Computed values

Compound	Space group	System	Method	Lowest optical phonon at the zone centre (negative if imaginary) [cm⁻¹]
Li6YLuAs4	C2/m, #12	+3% (100) biaxial strain, out-of-plane dimension fixed	hybrid DFT (HSE06)	76.16